Simulation summary

a 2-atom Pt cluster on monolayer MoSe2, lowest heaped or upright form by r2SCAN+rVV10 => shortest Pt-Pt distance in the cluster 2.36 Å, distance to the nearest surface Se atom 2.46 Å, net Bader charge of the cluster -0.22 e, cluster net spin magnetic moment from Hirshfeld analysis 1.6 μB, E$_{adh}$ (vs. isolated cluster at its as-adsorbed geometry, positive if bound) 2.17 eV